## alpha-quartz SiO2 in P3221, B on O's site
r2SCAN results
remark: the spin is unsure
number of unpaired electrons in the +3 charge state: 0.0
number of unpaired electrons in the 0 charge state: 1
number of unpaired electrons in the -1 charge state: 2
number of unpaired electrons in the -2 charge state: 1

## CH₃CH(CH₃)CH₃* formation via Ta(CH₃CH(CH₂)CH₃)Br₄* + H* → TaBr₄* + CH₃CH(CH₃)CH₃* on the Al₃Ta(110) surface terminated by aluminum
RPBE//rev-vdW-DF2 results
ETS − EIS, with the reactants adsorbed separately as the initial state: 0.58 eV

## gas-phase dissociative ionization e⁻ + ZrF4(NMe3) → ZrF4 + NMe3⁺ + 2 e⁻
ωB97M-V//ωB97X-D3(BJ) results
remark: not checked against measurements
thermochemical onset at 0 K: 8.89 eV

## redox pair [Co(C₃H₂O₄)(H₂O)₄]⁺/[Co(C₃H₂O₄)(H₂O)₄]⁰ (aqueous, n = 1), ligand, in any protonation state: malonate
ωB97M-V/SMD//B3LYP-D4 with 12 explicit outer waters results
remark: the method's mean absolute error on like measurements is 0.19 V; a structure keeps a stray imaginary mode
standard electrode potential vs SHE: 1.31 V

## the reaction SiBrI* → SiBr* + I* on Si-terminated HfSi(210) (axes b < c < a)
rev-vdW-DF2 results
remark: not checked against measurements
reaction energy relative to isolated adsorbed species, without coadsorbate interactions: -0.11 eV

## wurtzite ZnO in No. 186, Be_Zn center, neutral, averaged over directions
r2SCAN + T-matrix and Boltzmann transport results
remark: this method missed its lab check
defect concentration for a 10% reduction in lattice thermal conductivity at 300 K: 4.3e+19 per cm³
defect concentration for a 50% reduction in lattice thermal conductivity at 300 K: 5.2e+20 per cm³

## diamond cubic Si in No. 227, Taᵢ center, charge 0, spin 1/2, about C3v symmetry, nucleus: Si with 4 Si at 2.32 to 2.48 Å and 1 Ta at 2.46 Å, 2.46 Å from the atom with the most spin, mean of 3 alike
PBEsol on HSE06 geometries results
remark: sensitive to the k-mesh
net spin within the atom's Voronoi cell: 0.023 electrons

## amorphous 1:4:1 indium-gallium-zinc oxide, Ga atom (bonded to 4 O at 1.80 to 2.00 Å), defect-free, quenched sample 2
r2SCAN with semicore states results
remark: such values missed their lab check; a learned potential made the glass; the sign means little, as η is near 1
NQCC C_Q for Ga-71: -28.0 MHz

## parallel bilayer of trigonal prismatic MoSe₂ with metal over metal and anion over anion, under a vertical pressure of 0.5 GPa, sites lettered from the bottom, anions in capitals
optB86b-vdW results
remark: not checked against measurements; sensitive to the choice of valence shells
ΔE (ΔH under pressure) vs. AbA BcB stacking: 92.54 meV per unit cell
vertical distance between the nearest atomic planes of adjacent layers: 3.712 angstrom

## (0001)-oriented β-Si₃N₄ with 6.0 NH₂ and 6.0 NH surface species per nm², band of the Mo-F stretch of F bonded to Mo (2 modes per cell) at the reacting site after the step N-MoF5* + N2H4 → N-MoF4(NHNH2)* + HF (earlier: MoF6 binds at N-H and loses F as HF; one surface proton had also moved), 1.5 nm² cell
PBEsol results
remark: such values missed their lab check in r2SCAN+rVV10; the product may have lower forms; less sure, as it couples to atoms that were held
mean harmonic wavenumber weighted by IR intensity: 540 cm⁻¹

## OSG (SiCOH) with two methyl groups per three Si atoms (modeled as Si₂₇C₁₈O₄₅H₅₄), reaction Si-CH3 + H2 → Si-H + CH4 of one molecule with one Si-CH3 bond, at one 1.84 Å bond picked for a low product, with the attacked Si bonded to 3 O and 1 C, and the leaving C to 3 H and 1 Si at angles of 107°, 112° and 113° to the bond
r2SCAN on r2SCAN+rVV10 geometries results
remark: the same calculation in r2SCAN+rVV10 missed its lab check on reaction energies; the glass is a bond-switching model
ΔEr (free gas + empty glass → reacted glass + free gaseous byproduct, < 0 if favorable): -0.32 eV

## elementary step CH₃CH(CH₃)CH₃* + * → CH₃C(CH₃)CH₃* + H* on tetragonal WSi₂(112) with Si termination
rev-vdW-DF2 results
remark: this method missed its lab check
activation energy from the adsorbed reactant: 1.35 eV
transition-state energy referenced to the vapour-phase reactant: 0.94 eV

## gas-phase ion-pair formation e⁻ + VO(OiPr) → VO⁻ + OiPr⁺ (rearranged) + e⁻
ωB97M-V//ωB97X-D3(BJ) results
remark: not checked against measurements
thermochemical onset at 0 K: 8.51 eV

## reaction CCHCHCCHC* → CHCCHCHC* + C* on Rh(111) precovered with 4.0 CO per nm², 1.01 nm² cell
rev-vdW-DF2 results
remark: this method missed its lab check on clean surfaces' barriers
activation energy from the adsorbed reactant: 1.37 eV
reverse barrier height, Eb,rev, from products at infinite separation on the surface: 1.16 eV
TS energy shift, covered minus clean surface, gas-referenced: 0.09 eV

## Sc(CH₃C(O)CHC(CH₂)O) fragment adsorbed on the (111) surface of Al₃Sc terminated by both aluminum and scandium
r2SCAN+rVV10//rev-vdW-DF2 results
remark: the same calculation in rev-vdW-DF2 missed its lab check
formation energy referenced to solid Sc and gas-phase CH₄, H₂O and H₂: 2.95 eV

## wurtzite AlN in No. 186, Al_N center, charge 0, spin 1, about C3v symmetry, nucleus: Al with 3 N at 1.86 to 1.87 Å and 1 Al at 2.32 Å, 2.32 Å from the atom with the most spin, mean of 3 alike
DD-PBE0 on HSE06 geometries results
remark: the isotropic part lacks core polarization
²⁷Al isotropic hyperfine coupling constant: 114 MHz
b(²⁷Al) = (A∥ − A_iso)/2: 14.0 MHz